Computed values

lanthanum silver copper oxide (La12AgCu11O36) (P-1, #2) by DFT-HSE06 → theoretical bandgap energy 1.52 eV
Ta9S (P4/mmm) by r²SCAN+rVV10 → volume 17.6 A^3/atom
yttrium scandium oxide (YSc3O6) (P21/m, #11) by DFT-r2SCAN → magnetic moment per atom 0.00 μ_B/atom
nickel copper silicide (Ni2CuSi) (I4/mmm, #139) by DFT-r2SCAN → magnetic moment per atom 0.00 μ_B/atom
C1 N1 V6 (Pm, #6) by DFT-r2SCAN → ΔE_f -0.59 eV atom⁻¹
Li3LaSb2 (P-3m1), start: r²SCAN by GW (G0W0 from r²SCAN) → theoretical bandgap energy 0.40 eV
Ag2 F6 Si1 (C2/m, #12) by DFT-r2SCAN → magnetic moment per atom 0.00 μ_B/atom
Nb3IrAl2 intermetallic (P6/mmm, #191), (22-41)-oriented surface by DFT-r2SCAN → WF 4.03 eV
potassium copper platinum sulfide (K2Cu2PtS4) (C2/m, #12) by DFT-HSE06 → theoretical bandgap energy 0.30 eV
SiC (Pnnm) by evGW0 from r²SCAN → smallest direct gap from eigenvalue self-consistent GW0 4.21 eV [measured: SiC (cubic, F-43m): smallest direct gap 6.0 eV (300 K)]
lithium magnesium hafnium boride (LiMgHf2B5) (P-3m1, #164) by DFT-r2SCAN → Wulff-shape surface energy Σγ_hkl A_hkl/ΣA_hkl 0.81 J/m², surface area fraction of the dominant form on the equilibrium crystal shape 77 %, flatness of the Wulff polyhedron 7.29, elongation of the equilibrium crystal shape 1, sphericity (Wulff construction) 0.52, formation energy of a 5 nm nanoparticle -0.619 eV atom⁻¹
N1 O2 Zr8 (P-3m1, #164) by DFT-r2SCAN → elastic shear modulus 39 GPa, modulus of elasticity in tension 107 GPa